{"formula": "TiZrO₄(100) slab", "sg": "Pmn2₁", "case": "t_film = 3.9 Å", "xc": "HSE", "conduction band minimum below the vacuum level [eV]": 2.72}
{"formula": "SiP", "case": "isolated sheet", "xc": "PBEsol+D3", "conduction band minimum below the vacuum level [eV]": 4.08}
{"formula": "ZnLiPS₄(100) slab", "sg": "I4̄", "case": "t_film = 5.7 Å", "xc": "GGA-PBEsol", "conduction band minimum below the vacuum level [eV]": 3.66}
{"formula": "SnPbSeTe(112̄0) slab", "sg": "R3m", "case": "t_film = 4.4 Å", "xc": "GGA-PBEsol", "conduction band minimum below the vacuum level [eV]": 3.62}